DFT results

- (001)-oriented monoclinic Na3C6S surface in P21/m: DFT-PBEsol surface energy γ 0.24 J m⁻²
- monoclinic Sm3VO7 in P21/c, temperature: 300: Boltzmann equation in r2SCAN average lattice thermal conductivity at 300 K (r2SCAN) 2.67 W/(m·K), minimum over directions of the lattice thermal conductivity κl at 300 K from r2SCAN Boltzmann transport 2.10 W/(m·K), lattice thermal conductivity anisotropy ratio κ_max/κ_min at 300 K (BTE, r2SCAN) 1.57, mean relative phonon linewidth at 300 K (r2SCAN) 2.4 %, off-diagonal fraction κOD/κL at 300 K (BTE, r2SCAN) 17.57 %
- (01-12)-oriented rhombohedral Ni4AlSi3 surface in R3, without spin polarization: DFT-r2SCAN surface energy γ 1.47 J m⁻²
- (0001)-oriented trigonal Li4Ag2Te3 surface in P-3m1: r2SCAN+D4 surface energy γ 0.28 J m⁻²
- rhombohedral FeAl(BO3)2 in R-3, temperature: 300, grain: 20: Boltzmann equation in PET-OMat, on a structure that the potential relaxed and DFT didn't mean frequency-normalised phonon linewidth at 300 K from MLIP-based Boltzmann transport 0.86 %, coherence (tunnelling) conductivity normalised to total κL at 300 K (BTE, MLIP force constants) 1.72 %, 4ph share of the total scattering rate of heat-carrying phonons at 300 K (phonon BTE with an ML potential) 3.0 %, phonon mean free path at 50% cumulative lattice thermal conductivity at 300 K (BTE, machine-learning potential) 37.7 nm
- Ruddlesden-Popper Ba2RuO4: DFT-r2SCAN crystallographic density Dx 6.74 g/cc, formation energy with respect to competing phases -8 meV per atom, Fermi-level density of states 0.30 per eV per atom
- monoclinic La2Gd2Cu2MnO10 in P21/c: r2SCAN+U (remark: the magnetic order is undecided) E(lowest non-FM order) − E(FM) -50 meV per magnetic atom
- Ba3PtS2 in I4/mmm: DFT-r2SCAN calculated minimum vertical gap between the valence and conduction bands 1.63 eV
- orthorhombic MgBeTi2V2O8 in C2221: r2SCANh magnetization M 0.00 μB/atom
- rhombohedral Ni2Zr3S6 in R3: r2SCAN+rVV10, without spin-orbit coupling, over all directions average electron effective mass 0.85 m0
- NiCuGaAl in F-43m: DFT-r2SCAN magnetization M 0.00 μB/atom
- orthorhombic LaAuO3 in Pbcm, element: Au: r2SCAN, harmonic minimum optical phonon frequency at q = 0 (r2SCAN, imaginary given as negative) 55 cm^-1, r2SCAN wavenumber of the highest optical mode at Γ excluding the non-analytical term 664 cm^-1, min. cell-doubling phonon freq. (r2SCAN, imaginary as negative) 30 cm^-1, phonon ω_min (r2SCAN, negative if imaginary, else 0) 0 cm^-1, highest frequency in the r²SCAN phonon dispersion 682 cm^-1, r²SCAN mean phonon frequency 307 cm^-1
- tetragonal Ba3FeMo2O9 in P4/mmm: DFT-r2SCAN formation energy from the elements -2.58 eV atom⁻¹
- orthorhombic Y3As2Se in Immm, spin-orbit: if heavy: DFT-r2SCAN r2SCAN resistivity of a square wire of width 8 nm at 300 K, including any spin-orbit correction 32.9 uOhm cm
- hexagonal MnSi2CN2 in P63mc: DFT-r2SCAN calculated minimum vertical gap between the valence and conduction bands 2.24 eV
- GdAl(BO3)2 in Ibam: DFT-r2SCAN (remark: the magnetic order is undecided) magnetization M 0.00 μB/atom
- HfCo3 in R-3m: DFT-r2SCAN formation energy from the elements -0.20 eV atom⁻¹
- hexagonal CsAgSe in P63/mmc: DFT-HSE06 calculated minimum vertical gap between the valence and conduction bands 1.28 eV
- rhombohedral ordered K0.5Na0.5TaO3 in R3: DFT-r2SCAN clamped-ion permittivity ε∞ computed with the r2SCAN functional 4.77
- In4Se in I4/m: r2SCAN+rVV10 median-to-maximum ratio of the plasma frequencies along the three principal axes 0.83, total solar absorptance of a smooth, flat surface 28 %, visible light transmittance of a film 200 nm thick 0.00 %, −Re(ε)/Im(ε) at a wavelength of 555 nm 0.58, optical reflectivity at a wavelength of 555 nm 70 %, reflectance difference between polarizations at 555 nm 5 points
- Ta3WN4 in P-6m2: phonons alone in r2SCAN, at 300 K r2SCAN electron mean free path at 300 K 5.5 nm
- (1-10)-oriented triclinic CsW2(NO2)F14 surface in P-1: r2SCAN+rVV10 surface energy γ 0.23 J m⁻²
- triclinic CeHf7O16 in P1: DFT-r2SCAN formation energy from the elements -3.75 eV atom⁻¹
- Li5V2Fe4C2F5 in P4/nmm: a learned potential, Reuss's bound at 300 K, on a structure that the potential relaxed and DFT didn't MLIP-predicted bulk modulus (Reuss average) at 300 K 111.3 GPa
- trigonal La6Al16Sn16Sb21 in P-3m1: DFT-r2SCAN formation energy from the elements -0.41 eV atom⁻¹
- tetragonal Nb4RuGe3 in I4/mcm: DFT-r2SCAN (remark: the magnetic order is undecided) site magnetic moment (max.) 0.87 Bohr magnetons, saturation magnetisation μ_0M_s 0.10 T, abs((N_↑ − N_↓)/(N_↑ + N_↓)) at EF 10 %, E(lowest non-FM order) − E(FM) 2 meV per magnetic atom
- hexagonal Rb8AuIn11 in P63/m: DFT-r2SCAN calculated minimum vertical gap between the valence and conduction bands 0.83 eV
- monoclinic Rb3Ag in P21/m, spin-orbit: if heavy: anisotropic Eliashberg theory in r2SCAN r2SCAN superconducting critical temperature from the anisotropic Eliashberg equations with any spin–orbit coupling (SOC) correction applied 0.0 K
- Y2Sn2O5S2 in I4/mmm: r2SCAN+rVV10 volume per atom 16.1 Å³/atom
- cubic KBaGeNbO6 in F-43m: DFT-r2SCAN volume per atom 12.2 Å³/atom
- monoclinic Rb2PrInCl6 in P21/c: r2SCAN+rVV10 highest Γ-point phonon frequency without LO–TO splitting 256 cm^-1, Raman scattering efficiency of the strongest peak above 50 cm⁻¹ 100.5 10⁻⁹ per cm and steradian, area of the dominant Raman line normalised to that of the whole spectrum 22 %, combined scattering efficiency of all Raman peaks above 50 cm⁻¹ (longitudinal optical phonons omitted) 460.4 10⁻⁹ per cm and steradian
- monoclinic TaWO5 in C2/c: r2SCAN+U crystallographic density Dx 8.67 g/cc, formation energy with respect to competing phases 29 meV per atom